Q: What does HSE06 hybrid DFT give for the (100) surface of ScCoH3 in Cmcm (5.2 Å film)?
A: The density of states within about 0.2 eV of the Fermi level is 0.089 states/eV per atom, the spin polarisation near the Fermi level is 77.81 % and the largest spin moment on one atom is 1.694 μB.

Task: estimate the r2SCAN meta-GGA result for a (11-20)-oriented surface of hcp elemental tin (11.8 Å film) (remark: doubtful).
Answer: density of states within about 0.2 eV of the Fermi level 0.553 states/eV per atom

Task: estimate the vdW-DF-cx result for La2Ni2GeSi in P4mm.
Answer: density of states within about 0.4 eV of the Fermi level 0.844 states/eV per atom

Q: What does PBEsol+DMFT give for NiMoO4 in Cmcm?
A: The computed band gap is 3.56 eV.
In experiments on NiMoO4 (C2/m), the optical gap is 2.81 eV (powder, UV-Vis diffuse reflectance).